Calculated properties

Al5NiPtBa (#44), (100) facet, 10.3 Å thin film | mBEEF | workfunction: 3.8 eV
Mg2Rh3In (P4/mmm), (110) surface, 8.9 Å film | SCAN+rVV10 | workfunction: 4.5 eV
L12 Pd3Pu (#221), (111) facet, 7.0 Å thin film | GGA-PBEsol | workfunction: 4.2 eV
NiLaSiN (#129), (100) facet, 9.5 Å thin film | HSE | workfunction: 2.9 eV
Al5Ni2, slab model of the (001) surface, thickness ≈ 10 Å, In substituted for the outermost Al | HISS | workfunction: 4.6 eV
NiNbAs, slab model of the (100) surface, thickness ≈ 9 Å, Sb substituted for the outermost As | r²SCAN | workfunction: 4.7 eV
Co4Pt5Zn (P4/mmm), (110) surface, 7.6 Å film | HSE (remark: doubtful: the run may have ended in a false, metastable or unconverged electronic or spin state) | workfunction: 4.8 eV
ZrMg (#129), (001) facet, 9.5 Å thin film | r2SCAN+SOC | workfunction: 3.4 eV
CrHoO4 (#141), (100) facet, 10.7 Å thin film | GGA-PBEsol (remark: doubtful) | workfunction: 4.7 eV
Pt5W (#65), (010) facet, 17.6 Å thin film | HSE | workfunction: 4.9 eV
Ag4CuS2 (R-3m), (0001) surface, 14.2 Å film | r²SCAN | workfunction: 4.6 eV
La5P4S (I4/mmm), (100) surface, 8.4 Å film | GGA-PBEsol | workfunction: 2.8 eV